compound & case & theory & remark & isotropic part of the ⁷⁵As hyperfine interaction [MHz] & axial component T of the As-75 hyperfine tensor (A∥ = a_iso + 2T) [MHz] \\
\hline
GaAs & nearest-neighbor Va_Ga–Si_Ga pair, charge -1, spin 1/2, about C1 symmetry, nucleus: As with 3 Ga at 2.45 Å, with the most spin & PBEsol on HSE06 geometries & the isotropic part lacks core polarization; in a test radical the isotropic part was over 25% off the all-electron value & 295 & 94.4 \\